First-principles data

rhombohedral BaMgCu2 in R-3m, (11-20) surface, 6.8 Å thick layer / HSE06 hybrid DFT (remark: doubtful) / DOS within ~0.2 eV of E_F: 0.425 states/eV per atom
CaGe2, (11-20) film, about 10 Å thick, with Ba for the outermost Ca / MS-PBEl / DOS within ~0.2 eV of E_F: 0.432 states/eV per atom
kotulskite (PdTe) in P63/mmc, (10-10) surface, 14.4 Å thick layer / HSE06 hybrid DFT / DOS within ~0.2 eV of E_F: 0.357 states/eV per atom
TiV2Mo, (110) film, about 9 Å thick, with Zr for the outermost Ti / r2SCAN meta-GGA / DOS within ~0.2 eV of E_F: 1.412 states/eV per atom
Rh5Zn, film with its surfaces parallel to the (101) planes, slab thickness ca. 10 Å, Miller indices {331} in the underlying cubic lattice, Ir substitution at the outermost Rh positions / r2SCAN meta-GGA / DOS within ~0.2 eV of E_F: 1.238 states/eV per atom
tetrataenite (NiFe), (110) surface, 3.5 Å thick layer / r2SCAN+rVV10 / DOS within ~0.2 eV of E_F: 0.899 states/eV per atom / degree of spin polarisation around E_F: -73.97 % / highest spin moment of any atom: 3.127 Bohr magnetons
hexagonal KCoCl3 in P63/mmc, (10-10) surface, 11.8 Å thick layer / DFT (PBEsol) / DOS within ~0.2 eV of E_F: 0.848 states/eV per atom / degree of spin polarisation around E_F: -94.44 % / highest spin moment of any atom: 2.451 Bohr magnetons
tetragonal Zr5Fe4Rh in P4/mmm / HSE03 / DOS within ~0.2 eV of E_F: 0.718 states/eV per atom / degree of spin polarisation around E_F: -22.17 % / highest spin moment of any atom: 2.643 Bohr magnetons
monoclinic Sr2PdAg in P21/m, (010) surface, 4.6 Å thick layer / HISS (remark: doubtful) / DOS within ~0.2 eV of E_F: 0.565 states/eV per atom
tetragonal CaAg3In in I4mm, (100) surface, 8.2 Å thick layer / r2SCAN meta-GGA (remark: doubtful) / DOS within ~0.2 eV of E_F: 0.499 states/eV per atom
hexagonal GdPtP in P-6m2, (11-20) surface, 10.3 Å thick layer / DFT (PBEsol) / DOS within ~0.2 eV of E_F: 0.384 states/eV per atom / degree of spin polarisation around E_F: -5.31 % / highest spin moment of any atom: 6.984 Bohr magnetons
Ni3Cu2Al in P-3m1, (0001) surface, 18.5 Å film / r2SCAN meta-GGA / DOS within ~0.2 eV of E_F: 0.829 states/eV per atom
orthorhombic CaNi2P4 in Fddd, (010) surface, 11.5 Å thick layer / optPBE-vdW / DOS within ~0.2 eV of E_F: 0.430 states/eV per atom
hexagonal Hf4AuGeN2 in P-6m2, (11-20) surface, 6.4 Å thick layer / DFT-LDA (remark: doubtful) / DOS within ~0.2 eV of E_F: 0.544 states/eV per atom
cubic IrIn2 in Fm-3m, (110) surface, 4.5 Å thick layer / HSE06 hybrid DFT / DOS within ~0.2 eV of E_F: 0.489 states/eV per atom
monoclinic PtGeSb in P21/c, (001) surface, 11.7 Å thick layer / DFT-LDA / DOS within ~0.2 eV of E_F: 0.304 states/eV per atom
tetragonal Hf5PtZn4 in P4/mmm / HSE06 hybrid DFT / DOS within ~0.2 eV of E_F: 0.429 states/eV per atom
Ti2RuSi2, film with its surfaces parallel to the (100) planes, thickness ≈ 9 Å, indices referred to the ordered cell, Hf substituted for the outermost Ti / DFT (PBEsol) / DOS within ~0.2 eV of E_F: 0.610 states/eV per atom
tetragonal Mo5Ir4Ni in P4/mmm, (110) surface, 7.7 Å thick layer / HSE06 hybrid DFT / DOS within ~0.2 eV of E_F: 0.655 states/eV per atom
Ti2NbCN2 in I4mm, (100) surface, 7.6 Å film / r2SCAN+D3(BJ)-ATM / DOS within ~0.2 eV of E_F: 0.392 states/eV per atom
orthorhombic TiAu2Zn2 in Cmcm, (110) surface, 8.2 Å thick layer / HSEsol / DOS within ~0.2 eV of E_F: 0.462 states/eV per atom
Rb2RuCl4Br2 in I4/mmm, (100) surface, 3.6 Å film / DFT (PBEsol) / DOS within ~0.2 eV of E_F: 0.834 states/eV per atom / degree of spin polarisation around E_F: -100 % / highest spin moment of any atom: 1.319 Bohr magnetons
Ag5Al, film with its surfaces parallel to the (10-10) planes, ~9 Å thick ({11-20} of the parent hexagonal lattice) / vdW-DF-C09 (remark: doubtful) / DOS within ~0.2 eV of E_F: 0.382 states/eV per atom
La5AgIn4 in P4/mmm, (101) surface, 10.9 Å film / r2SCAN meta-GGA / DOS within ~0.2 eV of E_F: 1.127 states/eV per atom